{"compound": "Al5Ga3C2O8", "space_group": "P1", "method": "MACE-MPA-0 (machine-learned potential)", "bulk modulus [GPa]": 108}
{"compound": "Be6P2BiAs", "space_group": "Fmm2", "method": "PBEsol", "calculated band gap [eV]": 0.00}
{"compound": "Ga3AlP3As", "space_group": "Cm", "method": "PBE", "shortest distance between two atoms [Å]": 2.369}
{"compound": "HfZrS3Se", "space_group": "P3m1", "system": "Cl substituting for S (site 3 of 3), 1 in 12", "method": "PBE+D3(BJ)", "remark": "doubtful", "net spin moment of the cell [μB]": 0.078, "largest spin moment on one atom [μB]": 0.011}
{"compound": "HfTiO4 (hafnium titanate)", "space_group": "#4", "system": "neutral hafnium-site vacancy, 24 atoms per supercell", "experiment": "HfTiO4 (orthorhombic, Pbcn): optical gap = 3.42 eV (film, annealed, indirect allowed transition, XPS Hf:Ti 0.38:0.62, optical absorption)", "method": "PBEsol", "calculated widest gap near the Fermi level [eV]": 2.130, "calculated gap between filled and empty levels [eV]": 0.000}
{"compound": "Ta2W2GeSi7", "space_group": "#44", "method": "PBE", "lattice constant a [Å]": 4.632, "lattice constant b [Å]": 4.633, "lattice constant c [Å]": 16.15}
{"compound": "CuTlSe2", "space_group": "I-42d", "system": "(110) surface, 6.2 Å film", "method": "r2SCAN", "ionization energy [eV]": 5.08}
{"compound": "RhCo", "space_group": "P-6m2", "method": "SevenNet-l3i5 (machine-learned potential)", "bulk modulus [GPa]": 184}
{"compound": "WSe2 (tungsten diselenide)", "system": "neutral tungsten-site vacancy in a sheet, 36-atom cell, W-rich growth conditions", "method": "PBEsol", "formation energy [eV]": 5.73}
{"compound": "MgGeSn2O6", "space_group": "#146", "method": "r2SCAN", "formation energy [eV per atom]": -1.79}
{"compound": "Ni7Ag", "space_group": "#225", "system": "cobalt atom occupying a nickel lattice site (next to 2 Ag and 10 Ni), 3.57% Co substitution", "method": "PBEsol", "lattice constant a [Å]": 7.096, "mean distance from the doped site to its 12 nearest neighbours [Å]": 2.502, "change in volume per atom [%]": 0.010}
{"compound": "InGaSe3", "space_group": "#160", "method": "HSE06", "calculated smallest direct gap [eV]": 1.231}
{"compound": "In2AlGaS6", "space_group": "#146", "method": "PET-MAD-S 1.6 (machine-learned potential)", "bulk modulus [GPa]": 84}
{"compound": "Zn4SnSiO8", "space_group": "#216", "method": "MACE-MPA-0+D3(BJ) (machine-learned potential)", "volume [Å³ per atom]": 10.9}
{"compound": "Bi3SbSeTe5", "space_group": "#8", "system": "isolated sheet, 3-layer slab", "method": "PBE+D3(BJ)", "remark": "doubtful", "ionization energy [eV]": 4.65}
{"compound": "Ga2Al3P5", "space_group": "#8", "system": "neutral phosphorus-site vacancy (site 1 of 5), 30 atoms per supercell", "method": "r2SCAN", "remark": "doubtful", "net spin moment of the cell [μB]": 0.333, "largest spin moment on one atom [μB]": 0.055}